First-principles data

With transition-state theory on optB88-vdW//r2SCAN+rVV10, we obtain for the reaction Co(C5H5)* + H2 → CoH* + CpH on amorphous Si3N4 with 4.3 NH2 and 4.3 NH per nm², carrying the product of N-H* + CoCp2 → N-Co(C5H5)* + CpH (lateral cell area 1.16 nm², under 10 Pa of gas) (remark: not checked against measurements; a bond of the adsorbed molecule is much longer than in the gas; includes a rearrangement of the surface; its edge-sharing tetrahedra may be unusually reactive; one patch of a glass that a learned potential made; the precursor's own reaction is doubtful; the reference surface relaxed to a lower form; the slab has a lower form) a log10 of the net rate per site in s⁻¹, ignoring competing reactions (150 °C) of -11.2, a log10 of the net rate per site in s⁻¹, ignoring competing reactions (250 °C) of -7.7, a log10 of the net rate per site in s⁻¹, ignoring competing reactions (350 °C) of -5.3 and a log10 of the net rate per site in s⁻¹, ignoring competing reactions (450 °C) of -3.7.
With optB88-vdW//r2SCAN+rVV10, we obtain for the reaction [C4H7O2]* + MoO2Cl2 → Cl* + [C4H7O2]MoO2Cl* at a full inhibitor layer of butanoic acid (bound by nPrCOOH → C4H7O2* + ½ H2; 5.6 per nm²) on bare TiN(100) (1.78 nm² cell) (remark: not checked against measurements; from a constrained structure, not a true saddle; the adsorbed precursor is ionized, so this holds only at about one per cell; the constraint may raise the top) an activation barrier (from the adsorbed state) of 1.94 eV.
With r2SCAN+rVV10, we obtain for a full inhibitor layer of butanethiol (bound by BuSH + OH* → C4H9S* + H2O) on monoclinic HfO2(-111) hydroxylated to 2.3 OH/nm² at terminal sites and 2.3 OH/nm² at bridging sites (3.8 molecules per nm² in a 1.31 nm² surface cell) (remark: this method missed its lab check on layers' densities and losses; the full layer is unfavourable at 200 °C and 100 Pa) a mean reaction energy per molecule of -0.17 eV.
Calculations on the reaction Hf(NMe2)4 → Hf(NMe2)3* + NMe2* (Hf(NMe2)4 = tetrakis(dimethylamido)hafnium) at a full inhibitor layer of diethyl disulfide (bound by Et2S2 → 2 C2H5S*; 2.5 per nm²), less one molecule per cell, on bare Ru(0001) surface (lateral cell area 1.57 nm², under 10 Pa of gas) with transition-state theory on optB88-vdW//r2SCAN+rVV10 (remark: not checked against measurements; with estimated vibrations) yield a log10 of the rate constant of the reaction from the adsorbed state in s⁻¹ (250 °C) of 6.7.
With rev-vdW-DF2//r2SCAN+rVV10, we obtain for the reaction [C8H17O3P]H* + MoO2Cl2 → [C8H17O3P]MoO2Cl* + HCl at a full inhibitor layer of octylphosphonic acid (bound by OctPO3H2 + OH* → PC8H18O3* + H2O; 4.1 per nm²) on amorphous SiO2 with 4.1 OH per 100 Å² of surface (slab cell with a surface area of 1.45 nm²) (remark: not checked against measurements; a chelated product may be lower; one patch of a glass that a learned potential made; the slab has a lower form) a reaction energy (from the separated reactants to the adsorbed products) of 0.41 eV.
Calculations on the reaction Ru(EtCp)2 → C14H17Ru* + H* (by C-H scission; Ru(EtCp)2 = bis(ethylcyclopentadienyl)ruthenium) at a full inhibitor layer of butanethiol (bound by BuSH → C4H9S* + ½ H2; 6.1 per nm²) on bare W(110) (1.48 nm² cell, gas at 10 Pa) with transition-state theory on rev-vdW-DF2//r2SCAN+rVV10 (remark: not checked against measurements; from a constrained structure, not a true saddle; with estimated vibrations) yield a Arrhenius activation energy of the reaction from the adsorbed state (250 °C) of 5.87 eV, a log10 of the rate constant of the reaction from the adsorbed state in s⁻¹ (250 °C) of -43.9 and a log10 of the reaction probability per collision (250 °C) of -59.4.
Calculations on the reaction [O]* + Mo(CO)6 → [O]Mo(CO)5* + CO at a full inhibitor layer of acetic acid (bound by AcOH → C2H3O* + O* + ½ H2; 3.9 per nm²) on bare Mo(110) surface (slab cell with a surface area of 1.54 nm²) with rev-vdW-DF2//r2SCAN+rVV10 (remark: not checked against measurements) yield a reaction energy (from the separated reactants to the adsorbed products) of -0.36 eV and a reaction energy (from the separated reactants to the separated products) of 0.67 eV.
Calculations on the reaction [C4H11O3Si]* + HfCp(NMe2)3 → NMe2* + [C4H11O3Si]Hf(C5H5)(NMe2)2* (HfCp(NMe2)3 = (cyclopentadienyl)tris(dimethylamido)hafnium) at a full inhibitor layer of butyltrihydroxysilane (bound by Si(nBu)(OH)3 → SiC4H11O3* + ½ H2; 5.4 per nm²) on bare Cu(111) (1.48 nm² cell) with optB88-vdW//r2SCAN+rVV10 (remark: not checked against measurements; a surface atom is drawn up, over an unknown barrier; an inhibitor lifts off the surface, over an unknown barrier; from a constrained structure, not a true saddle; the reference layer relaxed to a lower form) yield a transition-state energy (relative to the separated reactants) of 3.19 eV and an activation barrier (from the adsorbed state) of 3.95 eV.